First-principles data

Q: What does r2SCAN give for Mn2AgAl in Fm-3m?
A: The gain of a spin spiral over the lowest collinear order is 0.0 meV per magnetic atom, the twist of the spin spiral is 0 ° per nm and the angle from collinear of the spiral's nearest spins that turn is 0.00 °.